Q: What does hybrid DFT (HSE06) give for the Mn-Co compound Mn3Co (space group P6_3/mmc) (remark: doubtful: a missing or small moment may come from starting with too little spin, or none)?
A: The electronic density of states near the Fermi level (within about 0.2 eV) is 0.793 states/eV per atom.

Q: What does AM05 give for the titanium nickel silicide TiNi2Si (space group P6_3/mmc)?
A: The electronic density of states near the Fermi level (within about 0.2 eV) is 0.653 states/eV per atom.